Calculated properties

formula  space group  theory  shear modulus [GPa]  Young's modulus [GPa]  Poisson ratio  density [g/cm³]  hydrostatic bulk modulus [GPa]  universal anisotropy index  experimental value
Y4MnS7  Cm  r²SCAN  37.2  96.1  0.29  3.99  77.0  0.34  Y4MnS7 (monoclinic, Y5S7 type, C2/m): density 3.89 g/cm³ (directly measured density)
yttrium platinum silicide YPtSi$_2$  Cmcm  r²SCAN  54.3  144  0.32  7.82  134  0.49  -
Ruddlesden–Popper Sr$_4$Cr$_3$O$_{10}$  -  r²SCAN+U  71.8  187  0.30  5.46  158  1.4  -
La-Ni-Ru compound La$_4$Ni$_2$Ru  I$\bar{4}$2d  r²SCAN  10.8  30.4  0.40  7.29  51.1  1.8  -
lanthanum yttrium hafnium arsenide La$_2$YHfAs$_4$  P2/m  r²SCAN+rVV10  55.6  138  0.24  6.98  89.0  0.95  -
strontium silicide Sr$_5$Si$_3$  I4/mcm  r²SCAN  23.8  57.9  0.22  3.35  33.8  0.27  -
strontium zinc aluminum silicide SrZn$_2$AlSi  Imm2  r²SCAN  54.3  128  0.18  4.65  66.9  0.14  -
strontium tin sulfide Sr$_3$Sn$_2$S$_7$  Pbam  r²SCAN  27.1  67.9  0.25  4.05  46.0  0.08  Sr3Sn2S7 (orthorhombic, Cmc21): density 4.31 g/cm³ (X-ray density)